Compound & Symmetry & Theory & Result \\
\hline
Bi$_{8}$Se$_{3}$ & R-3m & r2SCAN+rVV10 & magnetic moment 0.00 μ_B/atom \\
CdSnBi$_{2}$ & I-42d & r2SCAN+rVV10 & magnetic moment 0.00 μ_B/atom \\
La$_{10}$Si$_{8}$O$_{3}$ & P6/mmm & r2SCAN & G-modulus 51 GPa; Young's modulus 127 GPa \\
LaMoO4 & P21/c & r2SCAN & high-frequency dielectric constant ε$_{∞}$ (r2SCAN) 6.13 \\